Computed values

| Formula | Symmetry | Functional | Result |
|---|---|---|---|
| AgBi6O4(AsO4)4 | P-1 | r²SCAN | per-atom electron population of the occupied As(4s) states 0.5; centroid of the occupied As 4s PDOS (E_VBM = 0) -8.66 eV; per-atom electron population of the occupied As(4p) states 1.2; centroid of the occupied As 4p PDOS (E_VBM = 0) -5.01 eV; per-atom electron population of the occupied O(2p) states 5.0; centroid of the occupied O 2p PDOS (E_VBM = 0) -2.74 eV |
| Na15Pb4 intermetallic | I-43d | HSE | largest sphere-integrated Pb moment magnitude 0.11 Bohr magnetons |